Calculated properties

Task: estimate the DFT (PBEsol) result for the SnGe5(0 1 0) surface (Imm2) (6.2 Å thick hydrogen-passivated film).
Answer: distance between the film's outermost nuclei other than H 4.196 Å and shortest distance between two atoms other than H 2.437 Å

Task: estimate the DFT (PBEsol) result for the zinc blende Si0.5Ge0.5(1 1 0) surface (5.9 Å thick hydrogen-passivated film).
Answer: distance between the film's outermost nuclei other than H 3.862 Å and shortest distance between two atoms other than H 2.382 Å

Task: estimate the DFT (PBEsol) result for the zinc blende Sn0.5Ge0.5(1 1 0) surface (10.8 Å thick hydrogen-passivated film).
Answer: distance between the film's outermost nuclei other than H 8.554 Å and shortest distance between two atoms other than H 2.621 Å

Q: What does DFT (PBE) give for the (11-20) surface of SnSiGe2 (R3m) (8.3 Å film, hydrogen-capped)?
A: The distance between the film's outermost nuclei other than H is 6.491 Å and the shortest distance between two atoms other than H is 2.419 Å.

Q: What does DFT (PBEsol) give for the (11-20) surface of GeSi3 (P3m1) (7.7 Å film, hydrogen-capped)?
A: The distance between the film's outermost nuclei other than H is 5.836 Å and the shortest distance between two atoms other than H is 2.346 Å.

Q: What does DFT (PBE) give for the silicon(0 0 1) surface (C2/m) (17.4 Å thick hydrogen-passivated film)?
A: The distance between the film's outermost nuclei other than H is 16.53 Å and the shortest distance between two atoms other than H is 2.332 Å.

Q: What does DFT (PBEsol) give for the germanium(0 0 1) surface (8.5 Å thick hydrogen-passivated film)?
A: The distance between the film's outermost nuclei other than H is 7.007 Å and the shortest distance between two atoms other than H is 2.441 Å.

Q: What does DFT (PBEsol) give for the SnSi2Ge3(0 1 0) surface (Cm) (6.1 Å thick hydrogen-passivated film)?
A: The distance between the film's outermost nuclei other than H is 4.145 Å and the shortest distance between two atoms other than H is 2.343 Å.

Task: estimate the DFT (PBEsol) result for the tin(0001) surface (P63/mmc) (7.5 Å thick hydrogen-passivated film).
Answer: distance between the film's outermost nuclei other than H 4.590 Å and shortest distance between two atoms other than H 2.804 Å

Q: What does DFT (PBEsol) give for the ordered Ge0.875Si0.125(1 1 0) surface (C2/m) (13.0 Å thick hydrogen-passivated film)?
A: The distance between the film's outermost nuclei other than H is 10.48 Å and the shortest distance between two atoms other than H is 2.389 Å.

Task: estimate the DFT (PBEsol) result for the (11-20) surface of SnGeSi (P3m1) (8.3 Å film, hydrogen-capped).
Answer: distance between the film's outermost nuclei other than H 6.412 Å and shortest distance between two atoms other than H 2.388 Å

Q: What does DFT (PBE) give for the ordered Si0.5Sn0.5(10-10) surface (P63mc) (7.4 Å thick hydrogen-passivated film)?
A: The distance between the film's outermost nuclei other than H is 4.856 Å and the shortest distance between two atoms other than H is 2.606 Å.

Task: estimate the DFT (PBEsol) result for the ordered Sn0.25Si0.75(0 1 0) surface (Fmm2) (14.4 Å thick hydrogen-passivated film).
Answer: distance between the film's outermost nuclei other than H 13.10 Å and shortest distance between two atoms other than H 2.356 Å

Q: What does r2SCAN meta-GGA give for the (1 1 0) facet of diamond (carbon) (3.8 Å thick hydrogen-passivated film)?
A: The distance between the film's outermost nuclei other than H is 2.467 Å and the shortest distance between two atoms other than H is 1.521 Å.

Task: estimate the DFT (PBE) result for the ordered Ge0.75Si0.25(11-20) surface (R3m) (10.0 Å thick hydrogen-passivated film).
Answer: distance between the film's outermost nuclei other than H 8.033 Å and shortest distance between two atoms other than H 2.406 Å

Task: estimate the DFT (PBE) result for the 4H-silicon carbide(10-10) surface (P63mc) (10.7 Å thick hydrogen-passivated film).
Answer: distance between the film's outermost nuclei other than H 9.795 Å and shortest distance between two atoms other than H 1.883 Å

Task: estimate the DFT (PBE) result for the SnSi2(0 1 0) surface (Imm2) (6.2 Å thick hydrogen-passivated film).
Answer: distance between the film's outermost nuclei other than H 4.040 Å and shortest distance between two atoms other than H 2.360 Å

Q: What does DFT (PBEsol) give for the (100) surface of Si5C (I-4m2) (3.6 Å film, hydrogen-capped)?
A: The distance between the film's outermost nuclei other than H is 2.793 Å and the shortest distance between two atoms other than H is 1.899 Å.

Q: What does DFT (PBE) give for the (11-20) surface of Ge2Sn (P-3m1) (8.6 Å film, hydrogen-capped)?
A: The distance between the film's outermost nuclei other than H is 6.492 Å and the shortest distance between two atoms other than H is 2.479 Å.

Q: What does DFT (PBE) give for the Ge2Si(1 0 0) surface (I-4m2) (8.0 Å thick hydrogen-passivated film)?
A: The distance between the film's outermost nuclei other than H is 5.974 Å and the shortest distance between two atoms other than H is 2.415 Å.

Task: estimate the DFT (PBEsol) result for the ordered Si0.5Ge0.25Sn0.25(11-20) surface (R3m) (8.1 Å thick hydrogen-passivated film).
Answer: distance between the film's outermost nuclei other than H 6.420 Å and shortest distance between two atoms other than H 2.364 Å

Q: What does DFT (PBEsol) give for the Sn2SiGe3(11-20) surface (P3m1) (8.4 Å thick hydrogen-passivated film)?
A: The distance between the film's outermost nuclei other than H is 6.436 Å and the shortest distance between two atoms other than H is 2.391 Å.

Task: estimate the DFT (PBE) result for the (110) surface of Sn2SiGe (Imm2) (4.1 Å film, hydrogen-capped).
Answer: distance between the film's outermost nuclei other than H 3.919 Å and shortest distance between two atoms other than H 2.424 Å

Task: estimate the r2SCAN meta-GGA result for the ordered Sn0.25Ge0.75(10-10) surface (P-3m1) (14.4 Å thick hydrogen-passivated film).
Answer: distance between the film's outermost nuclei other than H 13.40 Å and shortest distance between two atoms other than H 2.433 Å